First-principles data

With PBEsol, we obtain for BaCuSbSn in Cmcm, #63 a formation energy of -0.6 eV atom⁻¹.

With r2SCAN+D3(BJ), we obtain for an atomically thin sheet of MoNbS2Se2 in Cm, #8 (layer count 1) a formation energy of -0.9 eV atom⁻¹.

With r²SCAN, we obtain for CaINSr in R-3m, #166 a formation energy of -1.4 eV atom⁻¹.

Calculations on CHf2N4SiZr6 in C2, #5 with PET-MAD-S 1.6 (machine-learned potential) yield a formation energy of -1.3 eV atom⁻¹.

Calculations on Ba2AgCu in P21/m with PET-OMAD-S (machine-learned potential) yield a formation energy of -0.1 eV atom⁻¹.

Calculations on an atomically thin sheet of plutonium(III) iodide in Cmcm, #63 (layer count 1) with SevenNet-0 (machine-learned potential) (remark: doubtful: it includes the strain energy of another functional's geometry) yield a formation energy of -1.4 eV atom⁻¹.

Calculations on Li4ScIn3Te8 in C2/m with r²SCAN yield a formation energy of -0.8 eV atom⁻¹.

With AM05, we obtain for Ag3Al4AuO8 in Imm2, #44 (remark: doubtful: it includes the strain energy of another functional's geometry) a formation energy of -1.9 eV atom⁻¹.

Calculations on WMo2S5Te in Cm with vdW-DF-cx (remark: doubtful: it includes the strain energy of another functional's geometry) yield a formation energy of -0.9 eV atom⁻¹.

Calculations on Co2Ni3Pt in Amm2, #38 with PBEsol yield a formation energy of 0.0 eV atom⁻¹.

With PET-MAD-S 1.6 (machine-learned potential), we obtain for Te4V in P4/mcc, #124 a formation energy of -0.2 eV atom⁻¹.

With r²SCAN, we obtain for GeSc4Te4 in C2/m, #12 a formation energy of -1.3 eV atom⁻¹.

Calculations on SnGe3RuP4 in P1 with LDA (remark: doubtful: it includes the strain energy of another functional's geometry) yield a formation energy of -0.2 eV atom⁻¹.

With r²SCAN, we obtain for a sheet of In4SeS3 a formation energy of -0.7 eV atom⁻¹.

Calculations on AgAuMgY in I4/mmm, #139 with MACE-MPA-0 (machine-learned potential) yield a formation energy of -0.5 eV atom⁻¹.

With r2SCAN+rVV10, we obtain for AsCo2Te2 in P63/mmc, #194 a formation energy of -0.2 eV atom⁻¹.

Calculations on GaLa2N3 in C2/c, #15 with HSE06 yield a formation energy of -1.1 eV atom⁻¹.

Calculations on Nb3Ru in Immm, #71 with PET-OMat-S (machine-learned potential) yield a formation energy of -0.2 eV atom⁻¹.

With r²SCAN, we obtain for C7GeSi7Sn in R3m, #160 a formation energy of 0.1 eV atom⁻¹.

Calculations on Rb2Cd2SSe2 in C2/m with PBEsol yield a formation energy of -0.9 eV atom⁻¹.

Calculations on Mg2Pb3Se2Te3 in Immm, #71 with r²SCAN yield a formation energy of -0.8 eV atom⁻¹.

With LDA, we obtain for La3Cu2Zn7 in C2/m (remark: doubtful: it includes the strain energy of another functional's geometry) a formation energy of -0.3 eV atom⁻¹.

With r²SCAN, we obtain for K2MgSe4Zr in P2/m, #10 a formation energy of -1.6 eV atom⁻¹.

Calculations on ordered Mg0.5Hg0.25Zn0.25S in R3m, #160 with PBEsol yield a formation energy of -0.9 eV atom⁻¹.

With vdW-DF-C09, we obtain for BaPtZn3 in Cmc21, #36 (remark: doubtful: it includes the strain energy of another functional's geometry) a formation energy of -0.4 eV atom⁻¹.

Calculations on BiScSe3 in R3m, #160 with rVV10 yield a formation energy of -1.0 eV atom⁻¹.

Calculations on Ag2Cu2In in R-3m, #166 with PBEsol yield a formation energy of 0.2 eV atom⁻¹.

Calculations on Be2Cu4SnGeS8 in C2 with r²SCAN yield a formation energy of -0.6 eV atom⁻¹.

Calculations on BiInO2 in R-3m, #166 with r2SCAN+D3(BJ)-ATM yield a formation energy of -1.4 eV atom⁻¹.

Calculations on AlFe5Si4 in P4/mmm, #123 with HSE06 (remark: doubtful: it includes the strain energy of another functional's geometry) yield a formation energy of 0.0 eV atom⁻¹.

Calculations on CuGeP2 in I-42d, #122 with BEEF-vdW (remark: doubtful: it includes the strain energy of another functional's geometry) yield a formation energy of 0.0 eV atom⁻¹.

With LDA, we obtain for PdPt2Ta in Pmmn, #59 (remark: doubtful: it includes the strain energy of another functional's geometry) a formation energy of -0.7 eV atom⁻¹.